DFT-PBEsol gives Tl2GeClBr3 (space group Immm) an electron band mass of 0.14 m0. rev-vdW-DF2 predicts that GaB3N2P2 (space group Imm2) has an electron band mass of 0.62 m0. DFT-PBEsol predicts that Cs2PdS2 (space group Immm) (remark: doubtful) has an electron band mass of 1.09 m0. DFT (LDA) gives NaSnP (space group R3m) an electron band mass of 0.25 m0. r2SCAN+rVV10 predicts that ordered Cs0.25Na0.25K0.5I (space group P2/m) has an electron band mass of 0.34 m0. r2SCAN+rVV10 gives ScGe2SbSeS4 (space group Cm) an electron band mass of 0.42 m0. DFT-PBEsol predicts that KMgBiCl6 (space group P312) has an electron band mass of 1.20 m0. LDA (VWN) predicts that K2GaH5 (space group P4/mmm) has an electron band mass of 0.39 m0.